Computed values

Formula & System & Method & Remark & Result \\
\hline
hydrogen–rhodium neutral-atom pair in isolation & lowest state found, head-on (180° c.m. scattering), c.m. energies & scalar-relativistic r²SCAN & not checked against measurements & classical turning point at 1000 eV 0.1904 Å; classical turning point at 3000 eV 0.1021 Å \\
germanium–mercury neutral-atom pair in isolation & lowest state found, head-on (180° c.m. scattering), c.m. energies & scalar-relativistic MP2 & not checked against measurements & classical turning point at 1 eV 2.045 Å; classical turning point at 3 eV 1.891 Å; classical turning point at 10 eV 1.663 Å; classical turning point at 30 eV 1.428 Å; classical turning point at 100 eV 1.164 Å; classical turning point at 300 eV 0.928 Å \\
selenium–lutetium neutral-atom pair in isolation & lowest state found, head-on (180° c.m. scattering), c.m. energies & scalar-relativistic MP2 & not checked against measurements & classical turning point at 1 eV 1.829 Å; classical turning point at 3 eV 1.768 Å; classical turning point at 10 eV 1.625 Å; classical turning point at 30 eV 1.416 Å; classical turning point at 100 eV 1.143 Å; classical turning point at 300 eV 0.902 Å \\
sulfur–cadmium neutral-atom pair in isolation & lowest state found, head-on (180° c.m. scattering), c.m. energies & scalar-relativistic PBE0 & not checked against measurements & classical turning point at 1000 eV 0.562 Å; classical turning point at 3000 eV 0.3819 Å \\